First-principles data

With r2SCAN+rVV10, we obtain for B2SO6 (space group Ibam) a volume of 9.5 Å³ per atom.
With HSE06, we obtain for Ba5Hf3C2O10 (space group Pmma) a computed band gap of 3.70 eV.
Calculations on YBiO4 (space group I41/amd) with r2SCAN yield a formation energy of -2.01 eV per atom.
Calculations on SrTi3SiN2 (space group P4/nmm) with r2SCAN yield a bulk modulus of 75 GPa.
With r2SCAN, we obtain for the (100) surface of Ga5GeBiAs3 (space group Cm) (remark: on the GaAs side of (100), O next to Ga, H to As) a barrier to splitting gaseous H2O in r2SCAN of 0.27 eV, a barrier to splitting adsorbed H2O in r2SCAN of 0.96 eV, a transition-state energy for splitting H2O in r2SCAN of 0.27 eV and an energy of H2O's fragments side by side in r2SCAN of -0.30 eV.
With r2SCAN+rVV10, we obtain for NaAcTeSe(10-17) surface (space group R3m) a surface energy of 0.48 J/m².
Calculations on CaCd(O2)2 (space group P21/c) with r2SCAN yield a magnetic moment of 0.00 μB per atom.
With r2SCAN, we obtain for Na2NiAl10O17 (space group R3m) a largest atomic moment of 1.60 μB and a magnetisation of 0.00 T.
Calculations on RbTi5N6 (space group P-3m1) with r2SCAN yield a magnetic moment of 0.00 μB per atom.
Calculations on V16Mo16O87Se (space group Cm) with HSE06 yield a computed band gap with spin-orbit coupling of 1.30 eV.
Calculations on Sm6MoO12 (space group R-3) with r2SCAN+rVV10 yield a density of 7.22 g/cm³ and an energy above competing phases of -1 meV/atom.
Calculations on Sr5LaAlHf3Ge2O18(100) surface (space group C2) (against: GaN) with r2SCAN (remark: about 1.2 eV less on a face of like energy) yield a semilocal ionisation energy of 6.73 eV and a semilocal electron affinity of 1.94 eV.
Calculations on BaAc2Al2TiO9 (space group P3m1) with r2SCAN yield an electronic permittivity by r2SCAN of 4.56.
With r2SCAN, we obtain for ScMo3N6(11-22) surface (space group P6322) a work function of 5.63 eV.
Calculations on Bi2Mg10Te7 (space group Imm2) with r2SCAN+rVV10 yield a magnetic moment of 0.00 μB per atom.
Calculations on Mg3Se2S (space group Cc) with r2SCAN+rVV10 yield a computed band gap of 3.47 eV.